Q: What does DFT (LDA) give for polar orthorhombic HfO2 with Ti substituting for 6.25% of the cations ((111) film at +1% biaxial strain, one quasi-random Hf30Ti2O64 cell, uniform polarization reversal with oxygen crossing the cation planes, through Pbcm) (remark: not checked against measurements)?
A: The switching barrier is 162.6 meV per formula unit, the energy of the reversed state relative to the start, with the dopants left in place is 1.6 meV per formula unit and the spontaneous polarization (half the charge switched along c) is 69.0 μC/cm².

Q: What does DFT-r2SCAN give for C on As's site next to interstitial H in zinc-blende GaAs (F-43m) (charge 0, C3v symmetry, atom: the defect's H, with 1 C as neighbours)?
A: The on-site force constant (stiffest axis, with all other atoms held) is 27.0 eV/Å², the on-site force constant (middle axis, with all other atoms held) is 1.96 eV/Å², the on-site force constant (softest axis, with all other atoms held) is 1.96 eV/Å² and the harmonic zero-point energy with H less that with D is 73 meV.

Q: What does DFT-HSE06 give for an N dangling bond (backed by three Ga) near the interface of Al2O3 on GaN(0001) (1.1 Å into the GaN from interface 2, the N face, (000-1), of GaN against Al2O3, total charge 0, reaction: N• + H2 → N-H + H) (remark: one path at one site in one model; the released atom ends up bonded, not free; a doubtful saddle; no saddle lies above both ends; not checked against measurements)?
A: The energy of the transition state relative to the neutral dangling bond alone and H2 in the gas is 0.68 eV.

Task: estimate the HISS result for a substitutional nitrogen impurity (N_O) in amorphous In-Ga-Zn-O of composition In:Ga:Zn = 3:1:2 (at an O site originally bonded to Ga at 1.95 Å, In at 2.08 Å, In at 2.19 Å, In at 2.27 Å, Fermi level at the conduction band minimum, against ½N2 and ½O2) (remark: a learned potential made the glass; not checked against measurements, and a related check on crystals missed; a single hole may be bound too weakly; one site in one model).
Answer: formation energy (charge 0) 4.64 eV

Q: What does DD-r2SCAN give for a pair made of substitutional C and a monovacancy (C_Ge–V_Ge) in germanium-I (net spin 2 μB at charge -2 and 1 μB at charge -3) (remark: the spin is unsure; less sure for a partly filled level; depends on the cell's size; such barriers missed their lab check, and real ones can be far lower)?
A: The Marcus capture barrier (electron capture at charge -2) is 0.01 eV and the Marcus capture barrier (hole capture at charge -3) is 1.32 eV.

Task: estimate the CCSD(T)//ωB97X-D3(BJ) result for gaseous Rh(NH3) (name: amminerhodium) (remark: not checked against measurements; spin-contaminated; more diffuse functions might bind the anion more; the ion is at best metastable; a dipole-bound anion wouldn't show in this basis).
Answer: adiabatic electron affinity 0.36 eV

Task: estimate the scalar-relativistic r2SCAN result for the Ne–Tl pair (neutral atoms, isolated) (lowest electronic state found, positive if the Tl end is positive).
Answer: dipole moment (2 Å apart) -1.68 D, dipole moment (2.2 Å apart) -1.19 D, dipole moment (2.4 Å apart) -0.81 D, dipole moment (2.6 Å apart) -0.54 D, dipole moment (2.8 Å apart) -0.35 D and dipole moment (3 Å apart) -0.23 D

Q: What does HSE06 on r2SCAN geometries give for a Zn atom (bonded to 4 O at 1.91 to 2.12 Å) in low-density non-crystalline InGaZnO4 (mass density 4.75 g/cm³) (defect-free, quenched sample 6) (remark: such values missed their lab check; a learned potential made the glass; the sign means little, as η is near 1)?
A: The quadrupole coupling C_Q of ⁶⁷Zn is -26.7 MHz.

Q: What does HSE06 ΔSCF on r2SCAN geometries give for a Ga atom (neighbours O at 1.91, 1.91, 1.92 and 1.93 Å; H at 1.68 Å; nearest metal Ga at 3.21 Å; 1.68 Å from the defect) at interstitial H (charge -1; as H on metal; nearest metals Ga at 1.7 Å, In at 1.7 Å, Ga at 2.6 Å, In at 2.9 Å and In at 3.4 Å) in amorphous In-Ga oxide (In:Ga = 3:1) (remark: not checked against measurements; a learned potential made the glass; usually not the lowest form at this charge; includes a lasting rearrangement of the glass; without the cell's charged background, about 0.2 eV higher per unit of positive charge)?
A: The core-level Ga 2p binding-energy shift (relative to its element's mean in the defect-free film) is -0.26 eV.

Task: estimate the r2SCAN+rVV10 result for the reaction 1/2 F2(g) → F(surface) on monolayer MoS2 with 2.9 × 10¹⁴ cm⁻² of adsorbed fluorine (1.40 nm² cell) (remark: not checked against measurements; a rebuilt layer, which a real surface needn't reach; its electronic state is in doubt).
Answer: mean reaction energy (from zero up to this coverage) -1.36 eV and mean reaction energy (from 1.4 per nm² up to this coverage) -1.78 eV

Task: estimate the ωB97M-V//r2SCAN+rVV10 result for the reaction SiH2Cl* + H* → SiH2* + HCl(g) (elimination from an adsorbed fragment; the group's Cl leaves with the other site's H, and its Si atom bonds to that site) at two neighbouring atoms of a step's edge (C-SiH2Cl and C-H) on otherwise H-passivated 4H-SiC(0001) surface with bilayer-high steps (2.62 nm² cell) (remark: not checked against measurements; a higher saddle may lie on the way; the reference surface relaxed to a lower form; the saddle covers only part of the step).
Answer: activation barrier 3.65 eV and reverse barrier (from the adsorbed products) 0.49 eV

Q: What does optB86b-vdW give for a bilayer of WSSe (S-W-Se from the bottom) on MoSSe (S-Mo-Se from the bottom) in AbA BaB stacking (sites lettered from the bottom, anions in capitals, strained to a common lattice) (remark: not checked against measurements)?
A: The electrostatic potential step (vacuum above minus below) is 1425.4 mV, the interlayer shear mode of rigid layers is 17.7 cm-1 and the interlayer breathing mode of rigid layers is 30.9 cm-1.

Task: estimate the rev-vdW-DF2 result for Ru(cyclo[C(CHCH3)CHCHCHCHCH])(ads) on ruthenium (0001) (remark: this method missed its lab check).
Answer: formation energy (against Ru(s), CH4(g) and H2(g)) 6.68 eV

Q: What does r2SCAN + Landauer transport give for interstitial oxygen at the 48.9° (1 -4 0)/(-10 -2 7) asymmetric Σ51 grain boundary in bcc Mo (site ranked 49 of 121 from the most stable by a learned potential, 0.81 solute atoms per nm²) (remark: this method missed its lab check on pure metals' clean boundaries)?
A: The specific resistance added to the clean boundary's is -0.012 fΩ m², the specific resistance is 1.01 fΩ m², the mean electron reflection probability (incident from the (1 -4 0) grain) is 56.1 %, the mean electron reflection probability (incident from the (-10 -2 7) grain) is 53.9 % and the Landauer conductance per area is 0.5461 ×10¹⁵ S/m².

Q: What does r2SCAN+rVV10 give for layered hexagonal phase of AlN with a boron cation fraction of 6.25%, constrained to stay flat (stress-free, one quasi-random Al45B3N48 cell)?
A: The volume per cation site is 19.10 Å³ and the c/a ratio is 1.316.

Task: estimate the one-shot HSE06 on r2SCAN+rVV10 orbitals and geometries result for a free-standing (111) film of 2 cation layers cut from polar orthorhombic (Pca21) HfO2 (polar axis c, with 4 × (O replaced by 2 F) on each face per 45 Å² cell, faces named by its polarization as cut) (remark: not checked against measurements).
Answer: energy of the crystal that it was cut from relative to the bulk monoclinic (P21/c) phase 71.9 meV per cation